compound & space group & system & theory & remark & result \\
\hline
hexagonal WVS4 & P-6m2, hexagonal & (10-10) biaxial strain, ε = +3% & r²SCAN+rVV10 & - & total magnetic moment per atom 0.16 μ_B/atom \\
monoclinic HfSi3C4 & Pm, monoclinic & 3 GPa & DFT-PBEsol & - & lattice parameter a 5.433 Å; lattice parameter b 2.771 Å; c lattice constant 6.992 Å; density 5.244 g/cc; avg. NN distance rNN 1.785 Å; mean distance d_avg of the 4 nearest atoms from the Hf site 2.271 Å \\
TiNbO4 & Cmmm & - & WC & - & mean atomic volume 11.1 Å^3/atom \\
InP & - & strained +3.6% in shear between [110] and [001] & GFN1-xTB (tight binding) & - & lowest optical phonon frequency at Γ (imaginary shown as negative) 329.0 cm-1 \\
orthorhombic InGaAlAs3 & Pmm2, orthorhombic & ε_[001] = -0.75%, uniaxial & DFT-PBEsol & - & orientationally averaged effective hole mass (harmonic average) 0.097 mₑ \\
orthorhombic AgAu2Sn & Pmm2, orthorhombic & ε_[010] = +3.6%, uniaxial & PET-OMat-S (machine-learned potential) & - & E(ε) − E(0) 2.789 meV/atom; uniaxial tensile stress (negative in compression) 0.806 GPa \\
tetragonal MoNbN2 & I4_1/amd, tetragonal & - & MACE-MPA-0 (machine-learned potential) & without LO-TO splitting & highest phonon wavenumber at q = 0 (without LO–TO splitting) 404 cm-1 \\
rhombohedral Li8PbO6 & R-3, rhombohedral & 2.5 GPa & DFT-r2SCAN & - & calculated direct band gap 3.382 eV \\
tetragonal Al2CoCu & P4/mmm, tetragonal & ε_[110] = +1.6%, uniaxial & DFT (LDA) & without LO-TO splitting & highest phonon wavenumber at q = 0 (without LO–TO splitting) 388 cm-1 \\
monoclinic Co3Pd & C2/m, monoclinic & nonmagnetic calculation & DFT-r2SCAN & doubtful: it includes the strain energy of another functional's geometry & ΔE vs. the FM-initialized calculation 619.5 meV per Co atom \\
orthorhombic ordered W0.25Mo0.75N & Fmm2, orthorhombic & ε_[010] = -1.6%, uniaxial & DFT-PBEsol & - & near-Fermi-level density of states (DOS, window half-width ≈ 0.2 eV) 0.540 states/eV per atom; E(ε) − E(0) 4.625 meV/atom; uniaxial tensile stress (negative in compression) -9.358 GPa \\
TiSiC2 & Cm & -1.6% biaxial strain in the (001) plane & PET-OMat-S (machine-learned potential) & - & mean atomic volume 11.7 Å^3/atom \\